{"formula": "LaYCuAg", "sg": "P4mm", "xc": "r2SCAN", "volume [Å^3/atom]": 24.0}
{"formula": "lanthanum titanium tantalum oxide LaTiTaO6", "sg": "C2", "xc": "r2SCAN shifted to the HSE06 gap", "refractive index at 589 nm nearly parallel to a*": 2.06, "refractive index for 589 nm light polarised parallel to the b-axis": 2.15, "n (λ = 589 nm, E at 9° to c)": 2.17}
{"formula": "Zr2Se2S", "sg": "C2/c", "xc": "r2SCAN", "(ρλ)_max (worst transport axis) [×10⁻¹⁶ Ω m²]": 35.0}
{"formula": "RuI3", "sg": "R-3", "xc": "r2SCAN+rVV10", "local magnetic moment on Ru [μB]": 0.62, "local magnetic moment on I [μB]": 0.07}